Computed values

Compound	Symmetry	System	Functional	Remark	Lowest optical phonon frequency at Γ (imaginary shown as negative) [1/cm]
ordered CdSn0.5Ge0.5P2	Ama2, #40	-	MACE-MPA-0 (machine-learned potential)	-	29.53
C12H11Cl3CoN6	P-1, #2	-	r2SCAN+D3(BJ)	-	21.70
montroydite (mercury oxide)	Pnma, #62	-0.75% uniaxial strain along [100]	r2SCAN+D3(BJ)	-	36.73
PbSi8C	R3m	-	PET-OMat-S (machine-learned potential)	-	24.51
Rb2KNbO4	I-42m, #121	-	DFT (r2SCAN)	-	54.84
ordered CoPdGe0.5Si0.5	P4mm, #99	-	hybrid DFT (HSE06)	doubtful	-246.9
Fe2PtNi9	P4/mmm, #123	-	MACE-MPA-0 (machine-learned potential)	-	91.30
CuHgScTe3	Cm, #8	-	DFT-PBEsol	-	26.15
Pt2AgNiSi4	Pm	-	MACE-MPA-0 (machine-learned potential)	-	46.63
Co2Pt2Ni	Imm2	-	PET-OMat-S (machine-learned potential)	-	92.84
ZnInAsSe	R3m, #160	-	WC	-	44.34
V7Sn	I4/mmm, #139	-	DFT-PBEsol	-	112.8
ordered ZnSe0.25S0.25Te0.5	I-4, #82	-	SevenNet-l3i5 (machine-learned potential)	-	57.99
Hf5MoCo4	P4/mmm, #123	-	SevenNet-l3i5 (machine-learned potential)	-	23.07
Co2PtPd	P4/nmm, #129	-	DFT-PBEsol	-	59.50
CsCl-type CuZr	-	+3% uniaxial strain along [111]	MACE-MPA-0 (machine-learned potential)	-	111.3
ordered Ga0.5Al0.5As0.5Sb0.5	Pmc21, #26	-	PET-OMat-S (machine-learned potential)	-	49.02
Nb5Mo4	P-3m1, #164	-	PET-OMat-S (machine-learned potential)	-	120.6
Hf3Au3Zn3Al2Ga	P-1, #2	-	PET-OMat-S (machine-learned potential)	-	29.25
NaAlTe2	I-42d, #122	-	optPBE-vdW	-	38.25
AuRhS2	P63/mmc, #194	-	SevenNet-0 (machine-learned potential)	-	26.16
Zn3CuSe4	P-43m, #215	-	SevenNet-0 (machine-learned potential)	-	68.37
Mg2AuCu3	R-3m, #166	-	EAM (force field)	doubtful: it relaxed to a cell whose proportions differ from the given one's by over 8%	38.14
C10H2F4O2S	P-1	at 4 GPa	rVV10	-	74.21